DFT results

- Al4P2SbAs [Pm]: DFT (PBEsol) enthalpy of mixing ΔH<sub>mix</sub> from the R3m end members Al<sub>2</sub>PAs and Al<sub>2</sub>PSb 11.23 meV atom⁻¹